PaIn2MnO6 in R3
functional: r2SCAN+U
volume: 14 Å³ per atom

K2MnSO4F3 in P21/c
functional: r2SCAN+U
mean Bader basin volume (K): 20.3 Å³
mean Bader basin volume (Mn): 7.6 Å³
mean Bader basin volume (S): 3.5 Å³
mean Bader basin volume (O): 16.8 Å³
mean Bader basin volume (F): 15.4 Å³

MnHgLi2Br6 in R3
functional: HSE06 hybrid DFT
sizes of the largest moments within atomic spheres (Mn): 4.54 μB

RhY4Te2S in P2/m
functional: r2SCAN+rVV10
field gradient Vzz (Rh): -11.2 ×10²¹ V/m²
field gradient's asymmetry (Rh): 0.25
field gradient Vzz (S): -0.95 ×10²¹ V/m²
field gradient's asymmetry (S): 0.41
quadrupole coupling size (S): 1.59 MHz
highest NQR line (S): 0.817 MHz

IrNi3Ca2As4 in P-4m2, 193Ir Mössbauer spectroscopy
functional: r2SCAN meta-GGA
isomer shift against Ir metal (Ir): -0.66 mm/s

Mo3PaCs2O12 in R-3m
functional: r2SCAN meta-GGA
magnetisation: 0.039 T
spin polarisation at Fermi level: 85 %

PdNi3Ti3 in P63/m
functional: r2SCAN meta-GGA
plasma frequency: 2.06 eV
rms Fermi velocity: 1.53 ×10⁵ m/s
resistivity times mean free path: 20.7 ×10⁻¹⁶ Ω m²
lowest plasma frequency: 2.01 eV
highest plasma frequency: 2.17 eV
resistivity times mean free path along best axis: 20.1 ×10⁻¹⁶ Ω m²

rubidium tetrachlorogallate in Pnma
functional: r2SCAN+rVV10
nearest neighbours (Ga–Cl): 2.17 Å
nearest neighbours (Rb–Cl): 3.30 Å

IrRuVMg in F-43m
functional: r2SCAN meta-GGA
mean Bader charge (Mg): 1.60 e
mean Bader charge (V): 1.26 e
mean Bader charge (Ru): -1.00 e
mean Bader charge (Ir): -1.86 e

Sr2IrGa6 in P-3m1
functional: r2SCAN meta-GGA
interband ε2 (3 eV): 13
interband ε2 (5 eV): 7.2

K2FeSe2 in Ibam
functional: r2SCAN+rVV10
nearest neighbours (Fe–Se): 2.47 Å
nearest neighbours (K–Se): 3.28 Å

InSbSe2 in R-3m
functional: r2SCAN+rVV10
shear modulus: 24.8 GPa
Young's modulus: 62.7 GPa
Poisson ratio: 0.27
density: 6.15 g/cm³
hydrostatic bulk modulus: 43.8 GPa
universal anisotropy index: 3.4

ScMg14Zn in P4/mmm
functional: r2SCAN meta-GGA
mean Bader basin volume (Sc): 18.9 Å³
mean Bader basin volume (Mg): 21.0 Å³
mean Bader basin volume (Zn): 37.9 Å³

AlB2-type ScB2 in P6/mmm
functional: r2SCAN meta-GGA
interband ε2 (3 eV): 10
interband ε2 (5 eV): 6.9

Zr2SnSb3 in P-4m2
functional: r2SCAN meta-GGA
shear modulus: 43.5 GPa
Young's modulus: 113 GPa
Poisson ratio: 0.29
density: 7.61 g/cm³
hydrostatic bulk modulus: 91.3 GPa
universal anisotropy index: 1.5

Al3Zn2Ag6 in R-3m
functional: r2SCAN meta-GGA
unscreened plasma energy of free electrons: 6.54 eV
least unscreened plasma energy over polarisations: 6.28 eV
lowest plasmon: 9.67 eV
plasmonic quality −ε1/ε2 at 633 nm: 1.5
sunlight absorbed by an opaque piece: 19 %
daylight through a 10 nm film: 22 %

PdSr4O6 in R-3c
functional: r2SCAN meta-GGA
field gradient Vzz (O): 12.9 ×10²¹ V/m²
field gradient's asymmetry (O): 0.15
quadrupole coupling size (O): 7.96 MHz
highest NQR line (O): 2.38 MHz

LaAuSnS in R-3m
functional: r2SCAN+rVV10
colour CIELAB (L*): 71
colour CIELAB (a*): 4
colour CIELAB (b*): -4
colour CIELAB (C*): 6

K2MoBr6 in I4/m
functional: r2SCAN+U+rVV10
electron density of states mass: 5.4 m_e
effective density of conduction states at 300 K: 3.2e+20 per cm³
distance to the next conduction band of its spin: 1.44 eV
hole mass: 2.7 m_e
hole density of states mass: 3.7 m_e
effective density of valence states at 300 K: 1.8e+20 per cm³

FeLaBN in P4/nmm
functional: r2SCAN meta-GGA
mean interband ε2 from 800 to 2500 nm: 24

Sr2YFeO5 in Cmc21
functional: HSE06 hybrid DFT
calculated band gap: 4.3 eV

VSrLiF6 in P312
functional: r2SCAN+U
nearest neighbours (V–F): 1.94 Å
nearest neighbours (Li–F): 2.03 Å
nearest neighbours (Sr–F): 2.43 Å

Ta2CuS6 in C2/m
functional: r2SCAN+rVV10
mean Bader charge (Cu): 0.59 e
mean Bader charge (Ta): 2.10 e
mean Bader charge (S): -0.80 e

strontium orthotellurate in P21/c
functional: r2SCAN meta-GGA
electron mass (along b): 0.47 m_e
electron mass (at 13° from a): 0.51 m_e
electron mass (at 13° from the normal to the ab plane): 0.53 m_e

Ba3Au4Ge2 in C2/m
functional: r2SCAN meta-GGA
states at Fermi level with spin-orbit coupling: 0.57 per eV per atom

PaHgNaCl6 in P-31c
functional: r2SCAN+rVV10
electrons per atom (filled shells, Hg 5d): 10
band centre from the valence band top (filled shells, Hg 5d): -3.70 eV
electrons per atom (filled shells, Pa 6d): 2.5
electrons per atom (filled shells, Pa 5f): 1.6
band centre from the valence band top (filled shells, Pa 5f): -2.76 eV
electrons per atom (filled shells, Cl 3p): 5.3

Zn4Cu5V in P4/mmm
functional: r2SCAN meta-GGA
states at the Fermi level: 0.28 per eV per atom

Ag2CuSiTe4 in I-4
functional: r2SCAN+rVV10
states at the Fermi level per eV per atom of its element (Ag 4d): 0.30
states at the Fermi level per eV per atom of its element (Cu 3d): 0.69
states at the Fermi level per eV per atom of its element (Si 3p): 0.060
states at the Fermi level per eV per atom of its element (Te 5s): 0.008
states at the Fermi level per eV per atom of its element (Te 5p): 1.08

FeY7I12 in R-3
functional: r2SCAN+rVV10
mean Bader charge (Y): 1.65 e
mean Bader charge (Fe): -2.89 e
mean Bader charge (I): -0.72 e

o-triiron boride
functional: r2SCAN meta-GGA
nearest neighbours (Fe–B): 2.08 Å

Pt7Zr in I4/mmm
functional: r2SCAN meta-GGA
mean Bader charge (Zr): 1.96 e
mean Bader charge (Pt): -0.28 e

ZrNiZn2 in Cmcm
functional: r2SCAN meta-GGA
mean Bader charge (Zr): 1.49 e
mean Bader charge (Ni): -0.90 e
mean Bader charge (Zn): -0.30 e